DFT results

β-KrF2, at 2 GPa by HSE06+BSE → binding energy of the lowest zero-momentum exciton 4.344 eV, photon energy of the first optically allowed exciton resonance 4.491 eV
wolframite-type GaTaO4, +2% biaxial strain in the (010) plane by HSE06+BSE → binding energy of the lowest zero-momentum exciton 0.569 eV, RI at 589 nm (incl. excitons) 2.277
Mg4PbSiO8 (P3m1) by HSE06+BSE → binding energy of the lowest zero-momentum exciton 1.046 eV, photon energy of the first optically allowed exciton resonance 2.897 eV, optical absorption threshold at 10 per micron 2.789 eV, spectral reflectance at 589 nm 10.57 %, real part of the complex refractive index at 589 nm 1.964
scheelite CaWO4 by HSE06+BSE → binding energy of the lowest zero-momentum exciton 1.419 eV, photon energy of the first optically allowed exciton resonance 4.480 eV, RI at 589 nm (incl. excitons) 2.058 [lab value: refractive index 1.9263 (tetragonal, at 589 nm, 302 K)]